revTPSS predicts that a neutral palladium-site vacancy in Ca2PtPdSn4 (space group Amm2, no. 38) (pure-element reservoirs, 32-atom supercell) (remark: doubtful: it includes the strain energy of another functional's geometry) has a formation energy of 1.90 eV.
HSE12s predicts that a neutral gallium-site vacancy (6-fold site) in Sr3Ni3Ga4 (space group R3m, no. 160) (periodic cell with 30 atoms) (remark: doubtful: the average over energy may be far from the value at the Fermi level itself, and can even change the other way) has a D(E) averaged from about 0.4 eV below to about 0.4 eV above EF of 0.407 states/eV per atom.
r²SCAN+SOC gives aluminum-site mercury (5-fold site) in CaPt4Al6 (space group P-6m2, no. 187) (1 in every 18 substituted) a D(E) averaged from about 0.4 eV below to about 0.4 eV above EF of 0.336 states/eV per atom.
LDA gives MgScNi(10-10) surface (space group P-62m, no. 189) (6.1-Å-thick slab) a calculated electronic band gap of 0.00 eV.
SCAN+rVV10 gives Sr2CN2F2(10-11) surface (space group P-3m1, no. 164) (9.6-Å-thick slab) an electron affinity (EA) of 1.05 eV.
revTPSS predicts that silicon-site tungsten (site 3 of 7) in 21R-silicon carbide (x_W = 14.3%) has a calculated E_LUMO − E_HOMO of 0.000 eV.
GGA-PBEsol predicts that Rb4IrO4(010) surface (space group C2/m, no. 12) (6.5-Å-thick slab) (remark: doubtful: two programs disagree under PBEsol) has an electron affinity (EA) of 0.87 eV.
PET-OMat-S (machine-learned potential) predicts that MnFe3Pt4Ni5 (space group Cm, no. 8) has an incompressibility of 182 GPa.
LDA predicts that potassium-site rubidium in B1 potassium hydride (1 in every 16 substituted) (remark: doubtful: it includes the strain energy of another functional's geometry) has an energy of substitution of 0.12 eV.
HSE06 gives cesium-site barium in CsZn4P3 (space group P4/mmm, no. 123) (1 in every 4 substituted) (remark: doubtful: it includes the strain energy of another functional's geometry) an energy of substitution of -0.48 eV.
r²SCAN+SOC predicts that SnGe14C (space group P3m1, no. 156) has a D(E) averaged from about 0.4 eV below to about 0.4 eV above EF of 0.072 states/eV per atom.
HISS gives Y2GaTe(001) surface (space group Cmcm, no. 63) (8.2-Å-thick slab) (remark: doubtful: it includes the strain energy of another functional's geometry) a γ_surf of 1.13 J m⁻².
LDA gives NiAg2Cu4(100) surface (space group I4mm, no. 107) (4.1-Å-thick slab) (remark: doubtful: the cells may differ in a second way, such as a distortion that only some of them made, so their differences needn't come from the stated change) an electron work function of 4.47 eV.
HSE06 gives the (100) surface of RhAu3Cu4 (space group C2/m) (10.0 Å film) an electron work function of 4.81 eV.
HSE06 predicts that Sr6Rh2Ag(10-11) surface (space group P-31m, no. 162) (9.5-Å-thick slab) has a D(E) averaged from about 0.2 eV below to about 0.2 eV above EF of 0.505 states/eV per atom.
GGA-PBEsol predicts that Rb2PdF6(111) surface (space group Fm-3m, no. 225) (4.9-Å-thick slab) has an ionisation energy of 6.81 eV.
r²SCAN+D3(BJ) gives a 2D sheet of ordered Zr0.75Ti0.25Se2 (space group R-3m, no. 166) (2 monolayers) a cleavage energy Ecl of 0.35 J m⁻².
HSE06 gives a (110) slab of MoNi2Zn (≈7 Å thick, Mo → W substitution at the outermost Mo sites) an electron work function of 4.40 eV.
GGA-PBEsol gives Mn substituting for Cu (next to 8 Al, 5 Cu and 1 Ni) in CoNi2Cu2Al5 (space group P4mm) (1 in 8) an energy of substitution of -0.19 eV.
PET-OMat-S (machine-learned potential) predicts that Pb3Sn2S4Se(100) surface (space group I4mm, no. 107) (8.3-Å-thick slab) has a γ_surf of 0.18 J m⁻².
r²SCAN gives MgCd2Zn4O7 (space group Cm, no. 8) a calculated widest DOS gap near the Fermi level EF of 1.275 eV and a calculated E_LUMO − E_HOMO of 1.275 eV.
r²SCAN predicts that ordered In0.5Al1.5O3 (space group Cm, no. 8) has an electron effective mass m* of 0.35 m_e.
LC-ωPBE gives In3Ga5As7Sb (space group P1, no. 1) a calculated widest DOS gap near the Fermi level EF of 4.625 eV and a calculated E_LUMO − E_HOMO of 4.625 eV.
N12 predicts that Co4Cu (space group R-3m, no. 166) has a net magnetic moment μ of 1.21 μB/atom.
HSE06 gives NaAgC2(110) surface (space group P4/mmm, no. 123) (15.8-Å-thick slab) an ionisation energy of 5.95 eV.
EAM (force field) predicts that Pd3Au3Ag (space group P6_3/m, no. 176) has an elastic stiffness constant C44 of 28.39 GPa, a Hill-averaged Poisson ratio of 0.397, a longitudinal acoustic velocity (polycrystalline average) of 3.798 km/s, a polycrystalline transverse sound velocity of 1.572 km/s and a Debye temperature (elastic) of 210.2 K.
GAM gives a neutral palladium-site vacancy (site 1 of 3) in La2Pd4Al3Si (space group P-4m2, no. 115) (periodic cell with 30 atoms) a D(E) averaged from about 0.4 eV below to about 0.4 eV above EF of 0.670 states/eV per atom.
HSE06 gives lead-site tellurium (site 1 of 2) in red lead (space group Pbam, no. 55) (x_Te = 16.7%) a unit cell dimension a of 7.147 Å, a b lattice parameter of 9.954 Å, a lattice parameter c of 3.555 Å, a mean dopant–neighbour distance over the 6 closest atoms of 2.281 Å and a ΔV_atom/V_atom of 3.453 %.
GGA-PBEsol gives ZrTiZnGa(100) surface (space group I-4m2, no. 119) (6.2-Å-thick slab) an electron work function of 3.87 eV.
LDA gives silver-site lead in Pt3Ag (space group I4/mmm, no. 139) (x_Pb = 20%) a D(E) averaged from about 0.4 eV below to about 0.4 eV above EF of 1.099 states/eV per atom.
r²SCAN+D3(BJ) gives niobium-site rhodium in cubic pyrochlore calcium pyroniobate (1 in every 8 substituted) (remark: doubtful: it includes the strain energy of another functional's geometry) an energy of substitution of 8.48 eV.
LDA predicts that La2Cu4GeSbP2 (space group I2_12_12_1, no. 24) (remark: doubtful: it includes the strain energy of another functional's geometry) has a formation energy referenced to the P-4m2 phases of La2Cu4GeSb3 and La2Cu4GeP3 of -1.142 meV/atom.